Computed values

formula  symmetry  method  polycrystalline shear modulus in the Voigt-Reuss-Hill approximation [GPa]  Hill Young's modulus EH [GPa]  Hill-averaged Poisson ratio  longitudinal sound speed in the polycrystalline material [km/s]  speed of sound (shear waves, polycrystal) [km/s]  θD from the mean sound velocity [K]
CaAuF5  P-1  SevenNet-0 (machine-learned potential)  9.70  23.67  0.220  2.547  1.526  188.7